DFT results

transition-state theory with Eckart tunneling on CCSD(T)//ωB97X-D3(BJ) predicts that gas-phase ligand exchange between Rh(CH2CHCH2)(CO)2 and AlH3 to form RhH(CO)2 and AlH2(CH2CHCH2) (remark: not checked against measurements; in ωB97M-V at 300 °C it's limited by the products' separation, so only an upper bound; overstated, as the saddle lies below the reactants; its basis overbinds saddles with such heavy atoms, so the barrier is probably too low) has a base-10 logarithm of the limiting high-pressure rate constant k∞ in cm³ molecule⁻¹ s⁻¹ at 100 °C of -21.8, a base-10 logarithm of the limiting high-pressure rate constant k∞ in cm³ molecule⁻¹ s⁻¹ at 200 °C of -18.6, a base-10 logarithm of the limiting high-pressure rate constant k∞ in cm³ molecule⁻¹ s⁻¹ at 300 °C of -16.4 and a base-10 logarithm of the limiting high-pressure rate constant k∞ in cm³ molecule⁻¹ s⁻¹ at 400 °C of -14.9.
PBEsol on HSE06 geometries gives a Si dangling bond (backed by two Si and one O) with added F (charge 0; 0.2 Å into the Si from the interface; nearest its centre are F at 0.8 Å, Si at 0.8 Å and O at 2.0 Å) in a stack of SiO2-covered Si(001) (model #3) (remark: atoms' shifts narrowly missed their lab check; one small model of the interface) a change in initial-state Si 2p binding energy caused by the defect at one atom 3.8 Å from its centre of -0.01 eV, a change in initial-state Si 2p binding energy caused by the defect at one atom 3.9 Å from its centre of -0.06 eV, a change in initial-state Si 2p binding energy caused by the defect at one atom 4.1 Å from its centre of -0.04 eV, a change in initial-state O 1s binding energy caused by the defect at one atom 4.3 Å from its centre of -0.04 eV, a change in initial-state Si 2p binding energy caused by the defect at one atom 4.3 Å from its centre of 0.01 eV and a change in initial-state Si 2p binding energy caused by the defect at one atom 4.4 Å from its centre of 0.06 eV.